DFT results

crystal & space group & system & theory & remark & result \\
\hline
monolayer WSe2 & - & etch step F2(g) → 2 F (together on 1 Se) (F2 breaking its F-F bond), 1.51 nm² cell & ωB97M-V//r2SCAN+rVV10 & not checked against measurements & reaction energy referenced to the separated reactants -1.68 eV \\
non-crystalline SiBCN with 8 atom % H (represented by Si$_{28}$B$_{24}$N$_{54}$C$_{8}$H$_{10}$) & - & reaction Si-N + H2O → Si-OH + H-N of one molecule with one Si-N bond, at one 1.81 Å bond picked for a low product, with the attacked Si bonded to 4 N, and the leaving N to 2 B and 1 Si at angles of 98° and 110° to the bond, before the molecule comes & r2SCAN+rVV10 & the glass is a bond-switching model & atoms-in-molecules (AIM) charge on the Si undergoing attack 3.07 e; atoms-in-molecules (AIM) net charge of the leaving nitrogen -2.27 e \\
amorphous Ga2O3 & - & O atom (bonded to 3 Ga; 2.67 Å from the defect) (the lower in coupling of 2 such) at an O vacancy holding two H (charge 0; as two H on metals; the missing O was bonded to 3 Ga; nearest metals Ga at 1.8 Å, Ga at 1.8 Å, Ga at 2.5 Å, Ga at 3.1 Å and Ga at 3.5 Å) & HSE06 on r2SCAN geometries & such values missed their lab check; a learned potential made the glass & oxygen-17 quadrupolar coupling C_Q -6.27 MHz \\
HF adsorbed on the bare (110) facet of Ta & - & coverage 0.81 per nm², reacted: split into F (on Ta) and H (on Ta), 1 F-H bond opened & vdW-DF2 & the same calculation in r2SCAN+rVV10 missed its lab check; other products may be lower & reaction energy for chemisorption from the gas, with reaction at the surface (negative = exothermic) -2.87 eV \\
bixbyite In$_{2}$O$_{3}$ & - & Cu-on-In substitution (Cu$_{In}$), charge 0, spin 1, on the In site with 6 O at a mean 2.18 Å, about S6 symmetry, nucleus: O with 1 Cu at 2.06 Å and 3 In at 2.16 to 2.22 Å, 2.06 Å from the atom with the most spin, mean of 6 alike & HSE06 & - & isotropic part of the ¹⁷O hyperfine tensor -23.8 MHz; oxygen-17 anisotropic hyperfine constant b, defined by A∥ = a + 2b -13.0 MHz; nuclear quadrupole coupling constant of ¹⁷O -3.04 MHz; EFG asymmetry parameter η 0.62; net spin within the atom's Voronoi cell 0.151 electrons; s contribution to the site's PAW-sphere spin magnetisation 0.007 electrons \\
BPSG with an atomic ratio B:P:Si = 3:2:14 (modeled as Si$_{28}$B$_{6}$P$_{4}$O$_{75}$) & - & reaction P-O + H2O → P-OH + H-O of one molecule with one P-O bond, at a single typical bond 1.56 Å long, where the attacked phosphorus has 4 P–O bonds and the leaving oxygen has 1 O–P and 1 O–Si bonds 151° apart & r2SCAN+rVV10 & the glass is a bond-switching model; other bonds change too & zero-point vibrational energy correction for the pre-reactive complex with respect to the separated molecule and glass 0.14 eV \\
Langmuir–Hinshelwood step cyclo[C(CH)CHCHCHCH](a) + O(a) → cyclo[C(C)CHCHCHCH](a) + OH(a) over Rh(211) & - & - & rev-vdW-DF2 & - & length of the breaking C-H bond in the transition state 1.38 Å; H-O separation at the saddle point for the nascent bond 1.26 Å; abs(ν$_{imag}$) at the TS, rigid slab 1514 cm-1; total net Bader charge of the adsorbed species in the TS geometry -0.97 e; change in forward activation energy on including zero-point energy -0.13 eV \\
amorphous In-Ga-Zn oxide (In:Ga:Zn = 5:1:3) & - & Zn atom (bonded to 4 O at 1.90 to 2.10 Å), defect-free, quenched sample 3 & LAK on r2SCAN geometries & such values missed their lab check; a learned potential made the glass & C_Q (e²qQ/h) of ⁶⁷Zn 24.8 MHz \\
pair of neutral Au and Bi atoms in vacuum & - & lowest-energy electronic solution found, vs. two non-interacting atoms & scalar-relativistic LDA & not checked against measurements; lacks spin-orbit coupling, which matters here & interaction energy at a separation of 2 Å 0.971 eV; interaction energy at a separation of 2.2 Å -2.039 eV; interaction energy at a separation of 2.4 Å -3.011 eV \\
dissociative electron ionisation of an isolated InHF$_{2}$ molecule into InHF⁺, atomic fluorine and 2 outgoing electrons & - & - & CCSD(T)//ωB97X-D3(BJ) & not checked against measurements & thermodynamic threshold energy at 0 K 12.51 eV \\
HfZrO$_{4}$ & Pc & O-O pair (O$_{i}$–O$_{i}$), polar orthorhombic phase, Hf and Zr in alternate (001) planes, charge +1, spin 1/2, about C1 symmetry, nucleus: O with 2 Zr at 2.07 to 2.18 Å and 1 Hf at 2.08 Å, 2.64 Å from the atom with the most spin & HSE06 & this charge is never the stable one & l = 1 component of the spin population in the atom's PAW sphere 0.018 electrons \\
gas-phase reaction Zr(NMe2)3(NSi2H6) → Zr(NMe2)3 + NSi2H6 & - & NSi2H6: disilylamido & ωB97M(2)//PBE0-D3(BJ) & not checked against measurements & bond-breaking enthalpy at 298 K 476.4 kJ/mol \\
polar orthorhombic (Pca21) ZrO2 with Y on 3.12% of the cation sites and Ta on 3.12% of the cation sites & - & stress-free, one quasi-random Zr30YTaO64 cell & r2SCAN+rVV10 & not checked against measurements & calculated electronic band gap (counting any defect levels) 4.14 eV \\
amorphous InGaZnO$_{4}$ cooled from the melt at 270 K/ps & - & O atom (bonded to 1 In, 2 Ga and 1 Zn; 3.15 Å from the defect) at an O vacancy holding one H (charge +1; as H on metal; the missing O was bonded to 2 In and 2 Ga; nearest metals Ga at 1.9 Å, In at 2.2 Å, Ga at 2.6 Å, In at 2.8 Å and In at 3.5 Å) & HSE06 on r2SCAN geometries & such values missed their lab check; a learned potential made the glass & oxygen-17 quadrupolar coupling C_Q -2.70 MHz \\
diamond cubic Si & Fd-3m & C on Si's site next to a vacancy of Si, charge +1, C3v symmetry, local vibrational mode: the only one, 2-fold degenerate & HSE06 at r2SCAN's lattice & - & harmonic frequency calculated in the 64-atom host supercell with one k-point 720 cm-1 \\
Ru & P6$_{3}$/mmc & under a sustained equitriaxial tensile stress of 2 GPa & RPBE & - & lattice constant a 2.742 Å; length of lattice vector c 4.320 Å \\
CH$_{3}$C(C)CH$_{2}$/W(110) adsorption system & - & - & rev-vdW-DF2 & this method missed its lab check & E$_{f}$ (vs. CH$_{4}$(g), H$_{2}$(g)) 2.08 eV \\
unsupported 5-cation-layer HfO$_{2}$ (-111) slab cleaved from the monoclinic P21/c phase & - & 2 H$_{2}$O adsorbed on each surface per 44 Å² cell & LDA on r2SCAN+rVV10 geometries & the same calculation in r2SCAN+rVV10 missed its lab check & surface formation energy (mean of both faces, relative to the crystal and free H2O at 0 K) 0.12 J/m²; binding energy per adsorbed H$_{2}$O relative to the pristine film (negative for favorable binding) -1.739 eV \\
CuAu-I GaAlAs$_{2}$ & - & interstitial Cu atom (Cu$_{i}$), ordered alloy, chemical potentials referenced to the elemental phases & r2SCAN with HSE06 band edges & a lower state may be missing; not checked against measurements & formation energy (E$_{F}$ = E$_{g}$/2) 1.52 eV; stable charge state q at midgap E$_{F}$ 1 e \\
Mo_Si in NbSi$_{2}$(10-12) (Si termination, depth 4.1 Å) & - & - & r2SCAN+rVV10 on rescaled rev-vdW-DF2 geometries & the same calculation in rev-vdW-DF2 missed its lab check on pure metals & substitution energy E$_{sub}$ (Mo on the Si site, elemental solid reference states) 2.31 eV \\
low-cristobalite SiO$_{2}$(101) (single-silanol coverage: 4.9 nm⁻²) & - & band of the Si-O stretch of OH bonded to Si (mixed with the bend of OH bonded to Si; motion of the slab's own bonds; the lower in wavenumber of 2 such; 7 modes per cell), in-plane cell area of 1.6 nm² & HSE06-D3(BJ) & - & mean bond distance of the stretching bonds 1.627 Å \\
dissociation of adsorbed HCl into adsorbed Cl and H on Al/Co-terminated CoAl(110) & - & - & r2SCAN+rVV10//rev-vdW-DF2 & the same calculation in rev-vdW-DF2 missed its lab check; the saddle is mainly another motion than the bond's breaking; the slab's lower magnetic state isn't used; the top lies below the separated reactants or products & transition-state energy relative to the adsorbed reactant -0.07 eV; energy of the activated complex relative to the reactant in the gas phase -0.33 eV \\
reactant complex of the gas-phase protolysis Ru(EtCp)(dmpd) + HCOOH → Ru(EtCp)(HCOO) + Hdmpd & - & singlet; Hdmpd: 2,4-dimethyl-1,3-pentadiene, dmpd: 2,4-dimethylpentadienyl & PBE0-D3(BJ)//ωB97X-D3(BJ) & not checked against measurements & enthalpy relative to the separated reactants at 298 K -38.5 kJ/mol \\
HfSiO$_{4}$ & I4$_{1}$/amd & B-on-Si substitution (B$_{Si}$) & DD-RSH-CAM & - & B–O nearest-neighbour bond length for charge +3 1.32 Å; magnitude of the B displacement from its lattice site for defect charge +3 0.56 Å; B–O nearest-neighbour bond length for charge +2 1.38 Å; magnitude of the B displacement from its lattice site for defect charge +2 0.52 Å; B–O nearest-neighbour bond length for charge +1 1.38 Å; magnitude of the B displacement from its lattice site for defect charge +1 0.51 Å \\
dissociative electron ionisation of an isolated GeHI$_{2}$ molecule into GeI$_{2}$⁺, atomic hydrogen and 2 outgoing electrons & - & - & r2SCAN-D4//ωB97X-D3(BJ) & not checked against measurements & thermodynamic threshold energy at 0 K 10.39 eV \\
amorphous Al$_{2}$O$_{3}$ with 7.2×10¹⁴ OH/cm² & - & reaction O-H* + WCl5 → O-WCl4* + HCl at a full inhibitor layer of aniline (bound by aniline + OH* → C6H6N* + H2O; 4.5 per nm²), A = 1.11 nm² per cell & r2SCAN+rVV10 & not checked against measurements; from a constrained structure, not a true saddle; one patch of a glass that a learned potential made; the slab has a lower form & transition-state energy relative to the separated reactants 2.54 eV; E$_{a}$ from the adsorbed state 2.99 eV; ΔE$_{TS}$, inhibited minus uninhibited surface, each at its best site 3.95 eV \\
wet-etch step in which aqueous OH⁻ breaks the Sn-O bond of the SnO$_{2}$ cluster model Sn(OH)$_{3}$-OSn(OH)$_{3}$ & - & no further explicit waters, etchant at 1 mol/L, hydrolysis & r2SCAN-D4/SMD//B3LYP-D4 & this method missed its lab check; includes the metal's uptake of water; the metal may hold too few waters; with so few waters the separated reactants lie too high, so the etchant seems too reactive; forms with a further bridge, which can be much lower, were left out & ΔG of the reactant complex vs. separated reactants (25 °C) -132.5 kJ/mol; transition-state Gibbs energy with respect to the separated reactants (Sn–O scission, 25 °C) -36.5 kJ/mol; relative free energy of the product complex (PC) at 25 °C, with the sum of the isolated reactants set to zero -50.7 kJ/mol \\
NiAl & Pm-3m & stretched along [110], otherwise unconstrained & RPBE & the same calculation in r2SCAN missed its lab check; in r2SCAN an instability sets in before the peak & ideal tensile strength (first maximum of the true stress) 21.8 GPa \\
reaction Cu(hfac)(vtms)(g) + 3 Al(CH3)3(g) → CuAl2(s) + Al(hfac)(CH3)2(g) + vtms(g) + 7/8 CH3CCH(g) + 35/8 CH4(g) & - & hfac: hexafluoroacetylacetonate, vtms: vinyltrimethylsilane, SiC5H12 & ωB97M-V with measured sublimation enthalpies and rev-vdW-DF2's formation energy of the solid & this method missed its lab check & reaction enthalpy at 298 K -2.58 eV \\
WBe$_{12}$ & I4/mmm & r2SCAN-relaxed structure & PBEsol + Boltzmann transport with a constant relaxation time & the same calculation in r2SCAN missed its lab check on Hall coefficients for a constant mean free path; a component's sign depends on the scattering that is assumed & ordinary low-field Hall coefficient R$_{H}$ for B ∥ a at 295 K (negative for electrons) 3.78 ×10⁻¹⁰ m³/C; normal Hall coefficient at 295 K in a weak magnetic field parallel to c (negative for n-type conduction) 11.9 ×10⁻¹⁰ m³/C; ordinary ⟨R$_{H}$⟩ (295 K, B → 0, orientation average) 6.50 ×10⁻¹⁰ m³/C \\
RhGa$_{3}$ & Cmcm & at the r2SCAN equilibrium geometry, lattice constants ordered a < c < b & HSE06 & - & specific Sharvin conductance, (001) plane 0.504 ×10¹⁵ S/m²; specific Sharvin conductance, (100) plane 0.380 ×10¹⁵ S/m²; specific Sharvin conductance, (010) plane 0.494 ×10¹⁵ S/m²; specific Sharvin conductance, (110) plane 0.415 ×10¹⁵ S/m²; specific Sharvin conductance, (101) plane 0.410 ×10¹⁵ S/m²; specific Sharvin conductance, (011) plane 0.483 ×10¹⁵ S/m² \\
In-Ga-Zn oxide (amorphous, 4:2:3 metal atomic ratio) & - & O atom (bonded to 3 In and 1 Zn at 2.03 to 2.31 Å), non-defective cell, melt-quench realization 1 & r2SCAN with semicore states & such values missed their lab check; a learned potential made the glass & oxygen-17 quadrupolar coupling C_Q 2.70 MHz \\